Relaxed structures from a DFT study of Si on Hf's site near the interface of orthorhombic Hf0.5Zr0.5O2(100) on amorphous SiO2

They can include metastable forms and reference structures, such as a clean host or a free molecule. Learned potentials proposed many of the starting structures, and made any amorphous part.

A periodic cell (Hf24O174Si38Zr25, charge -2), relaxed in HSE06:
261
Lattice="11.3069 0 0 0.0483 11.343 0 0 0 25.8547" pbc="T T T"
O 9.704 7.983 0.02
O 11.224 10.239 0.043
O 6.745 1.065 0.084
O 2.885 6.004 0.161
O 4.94 7.65 0.244
O 9.324 1.862 0.25
O 0.365 6.785 0.313
O 7.268 8.834 0.262
O 4.929 4.174 0.375
O 2.467 10.937 0.385
Zr 9.117 4.113 0.932
Zr 2.417 1.823 0.989
Hf 1.099 4.984 0.991
Zr 11.312 8.587 1.215
Hf 3.574 9.343 1.152
Hf 5.921 2.788 1.3
Zr 4.65 5.853 1.318
Zr 6.854 10.718 1.254
Hf 10.47 0.596 1.439
Hf 8.242 7.393 1.415
O 8.806 10.725 1.718
O 4.256 1.63 1.781
O 10.912 3.703 1.827
O 6.596 6.217 1.843
O 1.874 8.453 1.892
O 7.667 3.33 2.293
O 0.949 1.079 2.439
O 5.373 10.084 2.42
O 2.006 3.4 2.459
O 6.525 1.021 2.623
O 3.188 5.57 2.646
O 8.904 5.603 2.574
O 9.931 7.916 2.564
O 4.163 7.91 2.684
O 11.046 10.231 2.685
O 0.7 6.144 2.923
O 5.288 4.038 3.002
O 7.514 8.639 2.991
O 3.05 10.71 2.997
O 9.799 1.635 3.078
Zr 4.701 0.534 3.644
Zr 0.233 2.852 3.634
Zr 7.078 5.115 3.631
Zr 2.426 7.31 3.64
Zr 9.292 9.677 3.736
Hf 7.931 1.79 3.999
Hf 3.422 4.056 4.017
Hf 10.3 6.279 4.045
Hf 5.673 8.568 3.995
Hf 1.301 10.877 3.968
O 3.494 1.968 4.438
O 10.402 4.264 4.54
O 5.808 6.495 4.487
O 1.29 8.798 4.503
O 8.182 11.082 4.533
O 7.561 3.587 4.816
O 0.518 1.274 4.999
O 5.029 10.304 5.028
O 6.181 1.167 5.108
O 2.722 5.811 5.102
O 9.588 8.102 5.067
O 1.68 3.53 5.244
O 8.468 5.86 5.231
O 3.947 8.05 5.283
O 10.765 10.364 5.264
O 0.205 6.557 5.713
O 6.957 8.836 5.677
O 2.5 11.103 5.702
O 9.158 1.991 5.78
O 4.503 4.24 5.829
Zr 2.317 1.795 6.27
Zr 8.976 4.027 6.321
Zr 4.557 6.337 6.31
Zr 0.089 8.637 6.273
Zr 6.836 10.977 6.272
Hf 10.366 0.612 6.601
Hf 8.122 7.458 6.596
Hf 3.659 9.674 6.604
Hf 1.321 5.117 6.654
Si 5.436 3.132 6.816
O 6.402 6.271 7.131
O 1.926 8.589 7.148
O 4.145 1.933 7.228
O 10.885 3.981 7.171
O 8.699 10.797 7.151
O 0.839 1.137 7.555
O 9.904 7.997 7.647
O 5.388 10.237 7.626
O 3.094 5.685 7.694
O 8.746 5.792 7.835
O 11.068 10.22 7.821
O 4.259 7.987 7.892
O 1.934 3.419 7.963
O 6.612 1.008 8.062
O 7.987 3.494 8.076
O 0.732 6.297 8.332
O 3.09 10.898 8.33
O 5.197 4.01 8.403
O 7.527 8.601 8.354
O 9.825 1.617 8.47
Zr 4.806 0.656 8.933
Zr 0.117 2.879 8.927
Zr 6.975 5.195 8.886
Zr 2.486 7.434 8.875
Zr 9.245 9.773 8.866
Hf 1.249 10.847 9.122
Hf 10.194 6.447 9.174
Hf 5.714 8.706 9.286
Hf 7.924 1.928 9.355
Hf 3.368 4.041 9.372
O 5.716 6.622 9.716
O 1.236 8.794 9.666
O 10.348 4.395 9.856
O 3.576 1.992 10.014
O 0.719 1.239 10.065
O 8.352 11.246 10.073
O 9.593 8.19 10.242
O 5.189 10.482 10.23
O 2.715 5.848 10.263
O 8.421 5.984 10.401
O 10.758 10.41 10.358
O 7.239 3.747 10.533
O 3.888 8.216 10.574
O 6.206 1.465 10.65
O 1.616 3.561 10.655
O 11.322 6.601 11.008
O 6.991 8.956 10.989
O 9.182 2.24 11.136
O 4.624 4.321 11.066
O 2.311 10.86 11.116
Zr 4.472 6.412 11.436
Zr 0.125 8.699 11.431
Zr 2.199 1.569 11.489
Zr 9.031 4.292 11.488
Hf 9.931 0.413 11.651
Zr 6.741 10.979 11.686
Hf 1.213 5.289 11.841
Hf 8.228 7.568 11.831
Hf 5.902 3.075 12.108
O 6.389 6.373 12.18
O 1.795 8.287 12.324
Hf 3.352 9.509 12.299
O 10.856 4.015 12.525
O 0.262 1.497 12.566
O 8.433 11.165 12.655
O 2.982 5.851 12.826
O 9.886 8.201 12.887
O 10.94 10.357 12.941
O 3.448 1.035 12.997
O 8.774 5.816 13
O 6.067 1.294 13.146
O 5.146 10.421 13.087
O 4.624 7.748 13.195
O 1.886 3.294 13.276
O 7.447 3.812 13.284
Si 0.279 2.873 13.379
O 4.528 3.462 13.603
Si 6.111 7.247 13.58
O 7.298 8.287 13.551
Si 4.773 0.536 13.779
O 0.777 5.883 13.771
Si 10.32 9.303 14.01
Si 7.808 5.169 14.152
O 2.716 9.885 14.192
Si 2.254 6.154 14.308
Si 3.149 3.542 14.38
O 6.492 6.042 14.642
O 11.055 2.68 14.847
O 0.288 8.776 14.84
O 9.192 9.609 15.137
O 2.863 4.92 15.171
O 2.502 7.463 15.202
Si 1.867 8.958 15.175
O 4.749 0.693 15.416
O 2.856 2.396 15.499
O 8.691 5.011 15.503
O 0.357 0.306 15.991
Si 11.071 1.786 16.177
Si 4.097 1.853 16.365
O 9.52 7.368 16.488
O 9.514 1.612 16.572
O 5.064 3.161 16.555
Si 9.213 8.957 16.627
Si 9.403 5.781 16.738
O 1.778 9.564 16.707
O 10.798 5.026 17.074
Si 0.542 10.505 17.15
O 0.541 2.649 17.304
O 7.496 3.065 17.352
O 7.787 9.156 17.433
O 10.441 9.704 17.4
Si 8.713 2.162 17.85
Si 6.037 3.58 17.767
O 3.673 1.417 17.879
Si 11.082 3.815 18.122
O 8.629 5.569 18.129
O 6.094 5.154 18.167
O 0.785 0.004 18.511
O 8.137 0.897 18.653
O 9.741 3.084 18.707
Si 7.079 8.915 18.896
Si 7.333 5.809 19.02
O 5.56 2.749 19.065
O 5.468 9.055 19.192
Si 4.248 1.853 19.347
O 7.312 7.382 19.299
O 0.652 4.324 19.352
O 1.286 6.885 19.691
O 7.793 9.951 19.911
Si 8.463 0.048 19.98
O 0.592 9.366 20.035
Si 0.325 10.939 19.988
O 4.701 0.534 20.134
O 10.075 11.202 20.156
O 3.297 2.66 20.397
O 7.455 5.073 20.444
Si 1.163 5.426 20.385
O 3.099 8.695 20.42
Si 1.558 8.221 20.568
Si 4.701 8.786 20.621
O 2.633 5.083 20.916
O 1.002 0.416 21.155
O 7.965 0.913 21.218
O 5.073 4.356 21.24
O 5.22 7.452 21.373
Si 3.561 3.896 21.451
Si 4.69 0.168 21.716
Si 6.576 4.622 21.721
O 0.197 5.527 21.68
O 5.063 9.943 21.695
O 1.045 7.954 22.079
O 7.222 3.258 22.265
O 3.269 0.432 22.368
Si 7.25 1.662 22.421
O 5.76 1.052 22.536
Si 1.698 0.645 22.586
Si 0.463 6.636 22.847
O 6.503 5.776 22.852
Si 5.473 7.031 22.925
O 3.344 3.659 23.037
O 1.388 2.122 23.165
O 8.132 1.376 23.742
O 4.095 6.694 23.665
O 10.411 6.778 23.692
O 1.254 10.906 23.687
O 6.173 8.23 23.773
O 1.643 6.255 23.851
Si 2.493 2.84 24.165
Si 2.841 6.975 24.701
O 3.306 1.727 24.975
Si 7.959 1.898 25.245
O 2.679 8.498 25.186
Si 10.211 6.444 25.29
Si 5.877 8.675 25.288
Si 1.161 11.086 25.28
O 7.48 3.405 25.546
O 1.874 3.573 25.517
O 10.71 4.808 25.524
O 5.218 10.105 25.66
O 0.599 1.208 25.779
O 8.663 5.896 25.82

A periodic cell (Hf49O348Si75Zr50, charge +2), relaxed in HSE06:
522
Lattice="11.3553 11.343 0 -11.2586 11.343 0 0 0 25.8547" pbc="T T T"
O -0.091 21.599 0.041
O 2.884 5.997 0.13
O -1.614 7.998 0.052
O -0.096 10.249 0.098
O 4.971 7.638 0.23
O -6.365 7.652 0.235
O 6.779 12.433 0.159
O 2.917 17.338 0.166
O 0.352 6.799 0.317
O 7.266 8.85 0.266
O -4.042 8.852 0.254
O -8.885 10.913 0.342
O -1.96 13.227 0.319
O 9.348 13.24 0.285
O 0.365 18.098 0.315
O 2.463 10.923 0.378
O -4.507 12.378 0.382
O 4.953 15.494 0.408
O -6.409 15.421 0.533
Zr -2.202 4.141 0.942
Hf 1.091 4.986 0.929
Zr -8.869 13.175 0.921
Zr 2.473 13.179 0.95
Hf 1.13 16.298 0.941
Hf -7.798 9.274 1.025
Hf 3.569 9.29 1.037
Zr -2.154 15.455 0.978
Zr 0.006 19.922 1.173
Zr 4.615 5.846 1.287
Zr -0.017 8.582 1.255
Zr 6.816 10.712 1.252
Zr 4.689 17.195 1.298
Hf -3.083 7.401 1.417
Zr -4.483 10.589 1.366
Hf -0.767 11.945 1.436
Hf 10.483 11.936 1.422
Hf 5.965 14.139 1.354
Hf -3.034 18.732 1.393
Hf -5.369 14.087 1.512
O 8.761 10.74 1.746
O -0.404 3.738 1.836
O -7.065 12.915 1.802
O 4.297 12.969 1.785
O -4.725 6.235 1.883
O 1.87 8.483 1.894
O -2.544 10.829 1.87
O -0.355 15.036 1.859
O -4.691 17.532 1.904
O 1.871 19.76 1.863
O 0.904 1.083 2.449
O 1.995 3.408 2.448
O 5.327 10.096 2.403
O 7.735 14.692 2.425
O 2.079 14.764 2.441
O -6.041 10.12 2.458
O 0.984 12.446 2.464
O -3.555 14.668 2.542
O -1.36 19.257 2.546
O -2.426 5.641 2.593
O 3.156 5.599 2.631
O -1.448 7.982 2.608
O -2.389 16.953 2.587
O -7.169 7.942 2.662
O 4.161 7.912 2.654
O -0.289 10.247 2.717
O 6.526 12.38 2.737
O 3.261 16.944 2.668
O -0.272 21.558 2.677
O 0.684 6.217 2.933
O -3.862 8.808 2.922
O 0.747 17.466 2.947
O 7.482 8.645 2.977
O -8.381 10.665 2.973
O 3.021 10.768 3.045
O -4.906 12.469 3.048
O 5.349 15.405 3.001
O -1.527 1.639 3.09
O -1.433 12.952 3.138
O -5.984 15.405 3.11
Zr 0.213 2.854 3.593
Zr 2.422 7.357 3.62
Zr -6.85 11.798 3.612
Zr 4.644 11.873 3.613
Zr 0.349 14.224 3.632
Zr -4.245 16.503 3.632
Zr 2.449 18.675 3.599
Zr -4.264 5.133 3.655
Zr 9.23 9.664 3.719
Zr -2.055 9.759 3.769
Hf 3.361 4.094 3.987
Hf -1.005 6.325 4.027
Hf -5.684 8.639 3.979
Hf 5.641 8.611 3.963
Hf -10.127 10.863 3.967
Hf 1.267 10.905 3.993
Hf -3.185 13.116 4.037
Hf 7.987 13.167 4.013
Hf 3.503 15.453 4.032
Hf -0.959 17.6 4.025
O -0.971 4.265 4.511
O 5.798 6.535 4.508
O -5.484 6.568 4.464
O 1.257 8.818 4.514
O 8.114 11.108 4.526
O -7.767 13.377 4.466
O 3.587 13.365 4.472
O -0.904 15.57 4.536
O 1.293 20.137 4.504
O -3.281 11.149 4.693
O 0.499 1.281 5.015
O 5.077 10.365 5.025
O 0.597 12.66 5.038
O -1.709 19.394 5.048
O 2.767 5.834 5.121
O -1.736 8.129 5.082
O -6.112 10.515 5.12
O 7.358 14.92 5.053
O 2.831 17.213 5.13
O 1.642 3.566 5.215
O -2.827 5.84 5.23
O -4.055 14.821 5.183
O 1.763 14.93 5.237
O -2.829 17.071 5.225
O 3.942 8.116 5.256
O -7.324 8.173 5.27
O -0.579 10.411 5.28
O 6.261 12.653 5.341
O -0.551 21.704 5.268
O -4.33 8.745 5.637
O -8.772 11.143 5.611
O 0.188 6.551 5.725
O 6.963 8.825 5.661
O 2.494 11.115 5.721
O 9.229 13.387 5.74
O 4.764 15.646 5.719
O 0.242 17.877 5.716
O -2.045 13.398 5.773
O -4.86 13.808 5.8
O -6.693 15.595 5.818
Zr -9.035 13.152 6.24
Zr -2.192 4.082 6.295
Zr 4.569 6.423 6.319
Zr 0.096 8.656 6.282
Zr 6.854 10.899 6.285
Zr 2.393 13.174 6.293
Zr 4.641 17.738 6.29
Zr 0.119 19.96 6.276
Zr -2.122 15.406 6.417
Hf -3.134 7.394 6.604
Hf -7.684 9.735 6.623
Hf 3.663 9.712 6.618
Zr -4.332 10.59 6.567
Hf -0.816 12.019 6.643
Hf 10.373 11.966 6.608
Hf -3.141 18.765 6.586
Hf 1.371 5.159 6.664
Hf 5.917 14.24 6.668
Hf 1.445 16.502 6.667
Si -6.091 14.458 6.794
O -4.863 6.296 7.137
O 1.947 8.56 7.132
O -7.043 13.167 7.062
O -4.836 17.563 7.116
O 1.966 19.994 7.143
O -0.351 4.01 7.162
O -2.481 10.873 7.207
O 8.666 10.851 7.185
O 4.204 13.109 7.201
O -0.283 15.357 7.203
O 0.787 1.147 7.549
O 0.949 12.501 7.614
O -1.36 19.325 7.633
O 3.168 5.667 7.72
O -1.406 7.979 7.67
O -5.994 10.22 7.718
O 5.428 10.248 7.65
O 7.684 14.803 7.712
O 3.216 17.035 7.687
O 4.296 7.992 7.848
O -0.184 10.23 7.833
O -2.46 17.106 7.839
O -0.237 21.579 7.828
O 2.014 3.378 7.9
O -2.525 5.716 7.852
O -7.047 7.999 7.863
O -3.408 14.815 7.919
O 2.06 14.775 7.948
O 6.583 12.528 7.988
O -4.638 12.289 8.053
O -3.823 8.88 8.162
O 0.777 6.278 8.345
O 7.535 8.568 8.304
O -8.253 10.987 8.303
O -5.987 15.162 8.269
O 0.83 17.668 8.323
O -1.536 1.785 8.408
O 3.111 10.822 8.38
O -1.402 13.076 8.443
O 5.311 15.331 8.421
Zr 0.169 2.893 8.927
Zr -4.362 5.223 8.928
Zr 2.521 7.457 8.891
Zr 9.23 9.745 8.893
Zr -1.982 9.786 8.918
Zr -4.223 16.548 8.902
Zr 2.565 18.79 8.889
Zr -6.434 11.994 8.988
Zr 4.821 11.996 8.981
Zr 0.266 14.241 8.986
Hf -10.079 10.838 9.129
Hf -1.072 6.43 9.2
Hf 1.28 10.842 9.181
Hf -1.011 17.794 9.194
Hf -5.617 8.735 9.318
Hf 5.735 8.702 9.29
Hf -3.306 13.284 9.327
Hf 3.366 4.059 9.405
Hf 7.988 13.284 9.366
Hf 3.495 15.393 9.369
O 5.721 6.589 9.662
O -5.553 6.66 9.682
O 1.239 8.776 9.668
O 1.289 20.144 9.651
O -0.974 4.367 9.822
O -0.89 15.738 9.843
O -2.899 11.283 10.043
O 8.326 11.3 9.98
O -7.681 13.343 9.978
O 3.618 13.331 10.009
O 0.686 1.247 10.059
O 0.746 12.579 10.115
O -1.697 8.181 10.228
O 5.208 10.475 10.24
O -1.627 19.521 10.23
O 2.724 5.861 10.274
O -6.152 10.498 10.281
O 2.804 17.193 10.252
O -2.871 5.987 10.402
O -0.519 10.397 10.384
O 7.373 15.064 10.413
O -2.813 17.328 10.385
O -0.522 21.751 10.364
O -7.389 8.227 10.535
O 3.924 8.212 10.527
O -3.968 15.078 10.455
O 1.645 3.577 10.593
O -5.025 12.804 10.623
O 6.263 12.811 10.642
O 1.695 14.905 10.647
O -4.254 8.98 10.896
O 7.059 8.97 10.92
O 0.01 6.573 11.025
O -6.568 15.668 10.969
O 4.749 15.689 11.046
O 0.1 17.939 11.01
O -2.125 2.233 11.145
O -9.024 10.865 11.094
O 2.319 10.862 11.133
O -2.066 13.588 11.131
Zr 4.485 6.426 11.426
Zr -2.248 4.296 11.504
Zr 0.152 8.683 11.472
Zr -9.051 12.89 11.494
Zr 2.251 12.913 11.544
Zr -2.198 15.634 11.5
Zr 4.516 17.774 11.454
Zr 0.209 20.046 11.455
Zr -4.526 10.984 11.702
Zr 6.749 10.977 11.693
Hf -1.278 11.773 11.67
Hf 10.032 11.766 11.674
Hf -3.056 7.577 11.835
Hf -2.996 18.919 11.836
Hf 1.245 5.299 11.874
Hf 1.288 16.627 11.867
O -4.91 6.418 12.15
O 6.403 6.407 12.141
Hf -5.324 14.414 12.098
Hf 5.965 14.412 12.13
O 1.844 8.248 12.287
Hf 3.375 9.514 12.346
Hf -7.929 9.552 12.331
O 1.902 19.628 12.28
O -0.417 4.009 12.507
O -0.38 15.354 12.527
O 0.302 1.502 12.562
O 8.461 11.138 12.602
O -2.842 11.173 12.643
O 0.333 12.845 12.594
O 3.035 5.84 12.829
O 3.068 17.184 12.83
O -1.405 8.204 12.884
O -0.342 10.344 12.947
O -7.773 12.312 12.946
O -1.343 19.552 12.876
O -0.286 21.7 12.948
O -2.514 5.831 12.989
O 3.533 12.354 12.99
O -2.468 17.17 12.986
O -6.094 10.412 13.097
O 5.185 10.42 13.095
O -5.166 12.643 13.121
O 6.145 12.635 13.145
O 1.91 3.299 13.25
O -6.676 7.782 13.167
O 4.64 7.777 13.158
O -3.793 15.177 13.234
O 7.508 15.192 13.229
O 1.939 14.631 13.294
Si 0.303 2.875 13.394
Si 0.326 14.219 13.423
O -4.009 8.341 13.496
O 7.307 8.32 13.506
O -6.729 14.791 13.518
Si -5.185 7.287 13.561
Si 6.127 7.271 13.556
O 4.577 14.784 13.565
O 0.832 5.879 13.779
Si -6.444 11.869 13.782
Si 4.857 11.874 13.802
O 0.867 17.222 13.775
Si -0.968 9.296 14.033
Si -0.91 20.642 14.026
Si -3.434 16.523 14.148
Si -3.483 5.193 14.151
O -8.578 9.887 14.184
O 2.714 9.876 14.188
Si 2.311 6.151 14.325
Si 2.343 17.489 14.328
Si 3.182 3.534 14.363
Si 3.218 14.866 14.398
O -4.8 6.079 14.607
O -4.758 17.401 14.6
O -0.257 2.66 14.84
O 0.318 8.734 14.813
O 0.378 20.086 14.806
O -0.268 13.996 14.857
O -2.101 9.6 15.14
O 9.216 9.603 15.134
O 2.924 4.907 15.162
O 2.554 7.467 15.2
Si 1.88 8.947 15.198
O 2.955 16.251 15.173
O 2.605 18.81 15.19
Si 1.942 20.293 15.185
O -6.482 12.034 15.401
O 4.822 12.03 15.424
O -8.37 13.714 15.447
O -2.614 5.009 15.491
O 2.922 13.706 15.485
O -2.566 16.346 15.489
O -10.908 11.636 15.984
O 0.391 11.632 15.98
Si -0.252 1.769 16.189
Si -0.221 13.101 16.204
Si -7.146 13.19 16.36
Si 4.155 13.182 16.386
O -1.735 18.701 16.449
O -1.796 7.362 16.466
O -6.181 14.498 16.532
Si -2.096 8.949 16.642
O -1.759 12.901 16.648
O 9.548 12.939 16.578
O 5.102 14.503 16.552
Si -2.036 20.287 16.633
Si -1.905 5.778 16.744
O 1.781 9.565 16.709
Si -1.85 17.119 16.734
O 1.845 20.907 16.696
O -0.512 5.017 17.064
O -0.454 16.364 17.051
Si 0.602 21.838 17.15
Si 0.538 10.503 17.158
O 0.536 2.642 17.294
O 0.588 13.986 17.284
O 7.535 14.416 17.333
O 7.801 9.142 17.433
O -3.517 9.159 17.442
O -0.856 9.683 17.398
O -3.757 14.403 17.365
O -0.793 21.019 17.39
Si -5.22 14.918 17.766
Si 6.079 14.924 17.77
O 3.718 12.741 17.885
O -7.601 12.756 17.856
Si -2.55 13.512 17.914
Si 8.741 13.507 17.852
Si -0.23 3.807 18.119
O -2.688 5.57 18.122
Si -0.162 15.161 18.109
O -2.632 16.916 18.115
O -5.165 16.493 18.161
O 6.134 16.498 18.17
O -10.447 11.322 18.507
O 0.824 11.354 18.508
O -1.575 3.084 18.697
O 8.135 12.269 18.673
O -1.5 14.454 18.718
O -3.152 12.313 18.793
Si -4.228 8.919 18.91
Si 7.081 8.906 18.897
Si -3.981 5.812 19.021
Si -3.925 17.146 19.017
O -5.723 14.082 19.051
O 5.599 14.084 19.062
O 5.466 9.043 19.176
O -5.842 9.061 19.195
O 0.652 4.311 19.347
O -3.998 7.383 19.304
O 7.318 7.374 19.308
Si -7.035 13.189 19.332
O 0.746 15.669 19.315
Si 4.29 13.188 19.354
O 1.275 6.877 19.681
O 1.321 18.238 19.69
O -3.518 9.954 19.927
O 7.775 9.957 19.908
O 0.588 9.355 20.014
Si 0.321 10.928 19.984
Si 8.491 11.396 19.978
Si 0.355 22.28 19.975
O 10.059 11.212 20.091
Si -2.8 11.388 20.062
O -6.608 11.863 20.122
O 4.732 11.87 20.149
O 0.614 20.711 20.089
O -1.229 11.201 20.175
O -3.849 5.066 20.441
Si 1.154 5.42 20.374
O -8.223 8.703 20.424
O 3.097 8.683 20.411
O -7.982 14.003 20.383
O 3.335 14.001 20.396
O -3.798 16.387 20.431
Si 1.218 16.77 20.362
Si 1.556 8.214 20.549
Si -6.62 8.791 20.613
Si 4.7 8.774 20.601
Si 1.596 19.563 20.58
O 2.624 5.089 20.923
O 2.684 16.442 20.921
O -10.297 11.79 21.133
O 1.072 11.728 21.151
O -6.181 15.676 21.239
O 5.122 15.694 21.24
O 8.041 12.232 21.261
Si 3.558 3.896 21.425
O -6.108 7.449 21.366
O 5.221 7.433 21.351
O -3.257 12.155 21.388
Si 3.607 15.244 21.432
O 0.179 5.526 21.671
O -6.263 9.942 21.701
O 5.061 9.92 21.692
Si -6.613 11.505 21.703
Si 4.736 11.488 21.724
Si -4.672 15.932 21.706
Si 6.627 15.955 21.712
O 0.235 16.84 21.654
O 1.05 7.954 22.072
O 1.109 19.259 22.101
O -4.025 14.574 22.278
O 7.264 14.594 22.276
O 3.324 11.739 22.414
O -8.033 11.751 22.377
Si 7.289 12.997 22.426
O -5.566 12.419 22.523
O 5.806 12.376 22.546
Si -4.058 12.982 22.481
Si -9.603 11.988 22.555
Si 1.749 11.953 22.58
Si 0.445 6.642 22.819
O -4.749 17.09 22.843
Si 0.495 17.935 22.823
O -4.807 5.767 22.85
Si -5.84 7.016 22.901
Si 5.49 7.006 22.887
O 3.336 3.66 23.022
O 3.382 15.002 23.025
O 1.356 2.118 23.16
O 1.432 13.426 23.174
O 4.109 6.677 23.65
O -0.903 6.801 23.695
O -10.123 10.912 23.664
O 1.228 10.882 23.697
O 4.141 18.012 23.666
O -0.865 18.066 23.683
O 1.615 6.243 23.846
O -5.143 8.22 23.761
O 6.199 8.198 23.753
O 8.138 12.741 23.788
O -3.313 12.714 23.9
O 1.654 17.532 23.862
Si 2.472 2.844 24.118
Si 2.538 14.174 24.13
Si 2.841 6.947 24.642
Si 2.869 18.26 24.659
O -7.985 13.079 24.964
O 3.359 13.087 24.983
O 2.699 8.469 25.166
Si 5.899 8.666 25.248
Si -10.201 11.091 25.247
O 2.7 19.791 25.157
Si -1.111 6.468 25.279
Si -5.434 8.681 25.258
Si 1.147 11.076 25.278
Si 7.977 13.263 25.277
Si -1.084 17.754 25.27
Si -3.385 13.221 25.399
O 1.842 3.578 25.484
O -0.629 4.824 25.531
O 1.898 14.906 25.491
O -0.602 16.11 25.549
O 5.222 10.091 25.628
O 7.496 14.765 25.643
O -6.098 10.096 25.684
O 0.564 1.212 25.783
O -2.664 5.923 25.833
O 0.641 12.545 25.793
O -3.876 14.716 25.777
O -2.634 17.216 25.836
O -1.591 19.303 25.848
